Computed values

Within r2SCAN+rVV10, the reaction Al(CH3)3(g) → Al(CH3)2* + CH3* (dissociative adsorption; Al(CH3)2 goes to the N rest atom and CH3 to the In adatom) at an adatom and the nearest rest atom (bare In and bare N) on InN(000-1)-(2×2)-In_ad, clean surface (1.30 nm² surface cell) is found to have a length of the newly formed Al-N bond in the product of 1.81 angstrom and a length of the newly formed C-In bond in the product of 2.15 angstrom.